| Crystal | Method | Remark | Result |
|---|---|---|---|
| a-Ge0.44Si0.26Se0.3 | r²SCAN+rVV10 | a learned potential made the glass | harmonic specific heat at 500 K 0.382 J g⁻¹ K⁻¹; harmonic specific heat at 600 K 0.386 J g⁻¹ K⁻¹ |
| a-Sn0.7Mg0.3O1.7 | r²SCAN+rVV10 | a learned potential made the glass | harmonic specific heat at 100 K 0.169 J g⁻¹ K⁻¹; harmonic specific heat at 150 K 0.261 J g⁻¹ K⁻¹; harmonic specific heat at 200 K 0.335 J g⁻¹ K⁻¹; harmonic specific heat at 250 K 0.390 J g⁻¹ K⁻¹; harmonic specific heat at 300 K 0.430 J g⁻¹ K⁻¹; harmonic specific heat at 400 K 0.481 J g⁻¹ K⁻¹ |
| a-Hf0.47Ti0.29Lu0.24O1.88 | r²SCAN+rVV10 | a learned potential made the glass | harmonic specific heat at 500 K 0.379 J g⁻¹ K⁻¹; harmonic specific heat at 600 K 0.391 J g⁻¹ K⁻¹ |
| amorphous Ta82Si18 oxide | r²SCAN+rVV10 | a learned potential made the glass | harmonic specific heat at 500 K 0.381 J g⁻¹ K⁻¹; harmonic specific heat at 600 K 0.397 J g⁻¹ K⁻¹ |
| amorphous Sn51Zn29Zr11In9 oxide | r²SCAN+rVV10 | a learned potential made the glass | harmonic specific heat at 100 K 0.176 J g⁻¹ K⁻¹; harmonic specific heat at 150 K 0.259 J g⁻¹ K⁻¹; harmonic specific heat at 200 K 0.323 J g⁻¹ K⁻¹; harmonic specific heat at 250 K 0.371 J g⁻¹ K⁻¹; harmonic specific heat at 300 K 0.405 J g⁻¹ K⁻¹; harmonic specific heat at 400 K 0.449 J g⁻¹ K⁻¹ |
| amorphous Si62H24N7O7 at 2.322 g/cm³ | r²SCAN+rVV10 | a learned potential made the glass | harmonic specific heat at 500 K 0.998 J g⁻¹ K⁻¹; harmonic specific heat at 600 K 1.05 J g⁻¹ K⁻¹ |
| a-Hf0.57Ti0.23Mg0.2O1.8 | r²SCAN+rVV10 | a learned potential made the glass | harmonic specific heat at 500 K 0.423 J g⁻¹ K⁻¹; harmonic specific heat at 600 K 0.438 J g⁻¹ K⁻¹ |
| Co0.74Zr0.11Al0.1Si0.05 metallic glass | r²SCAN | a learned potential made the glass | harmonic specific heat at 100 K 0.235 J g⁻¹ K⁻¹; harmonic specific heat at 150 K 0.316 J g⁻¹ K⁻¹; harmonic specific heat at 200 K 0.359 J g⁻¹ K⁻¹; harmonic specific heat at 250 K 0.382 J g⁻¹ K⁻¹; harmonic specific heat at 300 K 0.396 J g⁻¹ K⁻¹; harmonic specific heat at 400 K 0.411 J g⁻¹ K⁻¹ |
| a-La0.56Al0.33Zr0.11O1.555 | r²SCAN+rVV10 | a learned potential made the glass | harmonic specific heat at 500 K 0.471 J g⁻¹ K⁻¹; harmonic specific heat at 600 K 0.486 J g⁻¹ K⁻¹ |
| a-HfZrOxNy (Hf:Zr = 59:41, O:N = 73:27) | r²SCAN+rVV10 | a learned potential made the glass | harmonic specific heat at 500 K 0.362 J g⁻¹ K⁻¹; harmonic specific heat at 600 K 0.374 J g⁻¹ K⁻¹ |
| a-La0.54Ti0.46O1.73 | r²SCAN+rVV10 | a learned potential made the glass | harmonic specific heat at 100 K 0.190 J g⁻¹ K⁻¹; harmonic specific heat at 150 K 0.280 J g⁻¹ K⁻¹; harmonic specific heat at 200 K 0.346 J g⁻¹ K⁻¹; harmonic specific heat at 250 K 0.394 J g⁻¹ K⁻¹; harmonic specific heat at 300 K 0.428 J g⁻¹ K⁻¹; harmonic specific heat at 400 K 0.470 J g⁻¹ K⁻¹ |
| amorphous Hf70Al30 oxynitride with 32% N | r²SCAN+rVV10 | a learned potential made the glass | harmonic specific heat at 500 K 0.360 J g⁻¹ K⁻¹; harmonic specific heat at 600 K 0.374 J g⁻¹ K⁻¹ |
| a-Ta0.58Ge0.31Al0.11O2.235 | r²SCAN+rVV10 | a learned potential made the glass | harmonic specific heat at 100 K 0.147 J g⁻¹ K⁻¹; harmonic specific heat at 150 K 0.217 J g⁻¹ K⁻¹; harmonic specific heat at 200 K 0.272 J g⁻¹ K⁻¹; harmonic specific heat at 250 K 0.315 J g⁻¹ K⁻¹; harmonic specific heat at 300 K 0.348 J g⁻¹ K⁻¹; harmonic specific heat at 400 K 0.394 J g⁻¹ K⁻¹ |
| amorphous Si oxynitride with 78% N | r²SCAN+rVV10 | a learned potential made the glass | harmonic specific heat at 500 K 0.957 J g⁻¹ K⁻¹; harmonic specific heat at 600 K 1.03 J g⁻¹ K⁻¹ |
| a-In0.06Ge0.23As0.2S0.51 | r²SCAN+rVV10 | a learned potential made the glass | harmonic specific heat at 500 K 0.438 J g⁻¹ K⁻¹; harmonic specific heat at 600 K 0.443 J g⁻¹ K⁻¹ |
| a-As0.19Te0.13Se0.37S0.31 | r²SCAN+rVV10 | a learned potential made the glass | harmonic specific heat at 500 K 0.347 J g⁻¹ K⁻¹; harmonic specific heat at 600 K 0.350 J g⁻¹ K⁻¹ |
| a-Ti0.51Bi0.49O1.755 | r²SCAN+rVV10 | a learned potential made the glass | harmonic specific heat at 100 K 0.160 J g⁻¹ K⁻¹; harmonic specific heat at 150 K 0.229 J g⁻¹ K⁻¹; harmonic specific heat at 200 K 0.281 J g⁻¹ K⁻¹; harmonic specific heat at 250 K 0.319 J g⁻¹ K⁻¹; harmonic specific heat at 300 K 0.347 J g⁻¹ K⁻¹; harmonic specific heat at 400 K 0.381 J g⁻¹ K⁻¹ |
| a-Si–C–N (33 at.% Si, 55 at.% C and 12 at.% N, mass density 2.682 g cm⁻³) | r²SCAN+rVV10 | a learned potential made the glass | harmonic specific heat at 100 K 0.164 J g⁻¹ K⁻¹; harmonic specific heat at 150 K 0.328 J g⁻¹ K⁻¹; harmonic specific heat at 200 K 0.487 J g⁻¹ K⁻¹; harmonic specific heat at 250 K 0.629 J g⁻¹ K⁻¹; harmonic specific heat at 300 K 0.749 J g⁻¹ K⁻¹; harmonic specific heat at 400 K 0.934 J g⁻¹ K⁻¹ |
| Co0.74B0.19C0.07 metallic glass | r²SCAN | a learned potential made the glass | harmonic specific heat at 100 K 0.219 J g⁻¹ K⁻¹; harmonic specific heat at 150 K 0.318 J g⁻¹ K⁻¹; harmonic specific heat at 200 K 0.381 J g⁻¹ K⁻¹; harmonic specific heat at 250 K 0.422 J g⁻¹ K⁻¹; harmonic specific heat at 300 K 0.450 J g⁻¹ K⁻¹; harmonic specific heat at 400 K 0.484 J g⁻¹ K⁻¹ |
| amorphous Ge38Sb29Se33 | r²SCAN+rVV10 | a learned potential made the glass | harmonic specific heat at 500 K 0.276 J g⁻¹ K⁻¹; harmonic specific heat at 600 K 0.277 J g⁻¹ K⁻¹ |
| amorphous Zn53Ga38Hf9 oxide | r²SCAN+rVV10 | a learned potential made the glass | harmonic specific heat at 100 K 0.206 J g⁻¹ K⁻¹; harmonic specific heat at 150 K 0.295 J g⁻¹ K⁻¹; harmonic specific heat at 200 K 0.363 J g⁻¹ K⁻¹; harmonic specific heat at 250 K 0.413 J g⁻¹ K⁻¹; harmonic specific heat at 300 K 0.450 J g⁻¹ K⁻¹; harmonic specific heat at 400 K 0.497 J g⁻¹ K⁻¹ |
| amorphous Fe67B25Hf8 | r²SCAN | a learned potential made the glass | harmonic specific heat at 500 K 0.426 J g⁻¹ K⁻¹; harmonic specific heat at 600 K 0.434 J g⁻¹ K⁻¹ |
| amorphous La50Ta50 oxide | r²SCAN+rVV10 | a learned potential made the glass | harmonic specific heat at 500 K 0.352 J g⁻¹ K⁻¹; harmonic specific heat at 600 K 0.362 J g⁻¹ K⁻¹ |
| a-Ge0.19Te0.42S0.39 | r²SCAN+rVV10 | a learned potential made the glass; the alloy has partly unmixed | harmonic specific heat at 100 K 0.203 J g⁻¹ K⁻¹; harmonic specific heat at 150 K 0.243 J g⁻¹ K⁻¹; harmonic specific heat at 200 K 0.266 J g⁻¹ K⁻¹; harmonic specific heat at 250 K 0.280 J g⁻¹ K⁻¹; harmonic specific heat at 300 K 0.289 J g⁻¹ K⁻¹; harmonic specific heat at 400 K 0.298 J g⁻¹ K⁻¹ |